Simulation summary

Q: What does HSEsol give for Pt4Se (space group P-421c)?
A: The theoretical energy gap is 0.00 eV.

Task: estimate the PBEsol result for Co1 Ni3 Pt12 (space group P4/mmm) (on the lattice of CoPt12Pd3).
Answer: average DOS within approximately ±0.4 eV of the Fermi level 1.489 states/eV per atom, degree of spin polarisation around E<sub>F</sub> -31.57 % and maximum local spin moment 2.024 Bohr magnetons

Q: What does PET-OMAD-S (machine-learned potential) give for Mg5Zn (space group Amm2)?
A: The bulk modulus B is 39 GPa.

Q: What does r²SCAN+D3(BJ) give for C<sub>18</sub>H<sub>10</sub>Te<sub>2</sub> (space group P2<sub>1</sub>/c)?
A: The reciprocal of the direction-averaged inverse hole effective mass is 2.340 m0.

Task: estimate the HSE06+D3 result for C<sub>6</sub>H<sub>8</sub>O<sub>4</sub> (space group P1) (at 1 GPa) (remark: doubtful).
Answer: electron band mass 2.29 m0

Task: estimate the HSEsol result for O3 Sr1 Zn2 (space group Immm).
Answer: v<sub>t</sub> (polycrystal) 3.245 km s⁻¹ and Debye temperature from elastic constants 471.9 K

Q: What does PBEsol give for C2 Hf1 Si1 (space group R3m) (+1.5% uniaxial strain along [0001])?
A: The median photon energy hν for optical transitions is 3.931 eV, the total energy per atom referenced to zero strain is 2.985 meV/atom and the uniaxial stress (+ tensile, − compressive) is 4.989 GPa.

Q: What does PBEsol+D3(BJ) give for PbCd3S4 (space group Cc)?
A: The reciprocal of the direction-averaged inverse hole effective mass is 0.927 m0.

Task: estimate the r²SCAN result for Ca2 Rh1 (space group Pnma).
Answer: average DOS within approximately ±0.4 eV of the Fermi level 0.479 states/eV per atom and energy per atom referenced to the Fm-3m structure -71.63 meV/atom

Task: estimate the MS-PBEl result for Te1 Ti3 (space group Pm-3n) (+2% uniaxial strain along [001]).
Answer: V/N 17.6 Å³/atom

Q: What does r²SCAN give for As2 In5 N2 Sb1 (space group Cm)?
A: The theoretical energy gap is 0.00 eV.

Task: estimate the r²SCAN result for Bi2 O6 Pb1 (space group P-31m).
Answer: theoretical energy gap 0.70 eV
As measured, Bi2 O6 Pb1 (P-31m) has an optical gap of 1.92 eV (PbSb2O6 type, diffuse reflectance).